[r²SCAN] tungsten digermanide [I4/mmm], substitutional lead impurity at the tungsten site, doped with 20% lead: a = 3.463 Å, c-axis length = 8.346 Å, doped-site bond distance d_avg, averaged over the 10 nearest neighbours = 2.978 Å, relative change in volume per atom = 10.77 %
[r²SCAN] Cu₄In₃Sn₃Sb₂ [Cm]: a = 7.849 Å, unit-cell parameter b = 4.506 Å, c-axis length = 15.12 Å, ρ_calc = 7.560 g cm⁻³, mean distance to the closest neighbouring atom = 2.747 Å, average nearest-neighbor distance around Sb (CN = 4) = 2.765 Å
[PBEsol] Fe₄Co₃, film with its surfaces parallel to the (001) planes, approximately 10 Å thick, {100} in cubic notation: a = 2.796 Å, mean distance to the closest neighbouring atom = 2.408 Å, thickness excluding van der Waals radii = 8.359 Å
[r²SCAN] ScHfZr2 [Pnma], Ta substituting for Zr (site 2 of 2), 1 in 16: a = 5.605 Å, unit-cell parameter b = 5.077 Å, c-axis length = 12.98 Å, doped-site bond distance d_avg, averaged over the 12 nearest neighbours = 3.157 Å, relative change in volume per atom = -0.937 %
[r²SCAN] Si₈CGe₇ [Pm]: a = 6.625 Å, unit-cell parameter b = 3.827 Å, c-axis length = 12.67 Å, β (conventional cell) = 99.99 °
[r²SCAN] Mg₅AgSn₄ [P4/mmm]: a = 3.357 Å, c-axis length = 19.90 Å
[PBEsol] GdFe₂B₂ [I4/mmm]: a = 3.579 Å, c-axis length = 9.411 Å; vs lab value: a = 3.558, c = 9.507 Å (CeAl2Ga2 type)
[r2SCAN+rVV10] nickel phosphorus triselenide [C2/m], substitutional germanium impurity at the phosphorus site, 1 out of 6 (remark: not the ground state): a = 6.145 Å, unit-cell parameter b = 10.65 Å, c-axis length = 6.901 Å, doped-site bond distance d_avg, averaged over the 4 nearest neighbours = 2.321 Å, relative change in volume per atom = -0.089 %
[HSE06] Cd₄Hg₃SeTe₆ [P1]: a = 4.608 Å, unit-cell parameter b = 10.27 Å, c-axis length = 11.27 Å
[r²SCAN] ZrTi₆N₇ [I4/mmm], substitutional chlorine impurity at the nitrogen site (site 1 of 4), doped with 7.14% chlorine: a = 3.018 Å, c-axis length = 32.73 Å, doped-site bond distance d_avg, averaged over the 6 nearest neighbours = 2.546 Å, relative change in volume per atom = 7.252 %
[r²SCAN] Y₄SiAsS₂ [P2/m], substitutional germanium impurity at the silicon site, 1 out of 4: a = 6.973 Å, unit-cell parameter b = 4.041 Å, c-axis length = 7.009 Å, doped-site bond distance d_avg, averaged over the 6 nearest neighbours = 2.835 Å, relative change in volume per atom = 0.104 %
[r²SCAN] Ag₃Cu₂ [R3̄m]: a = 2.810 Å, c-axis length = 33.15 Å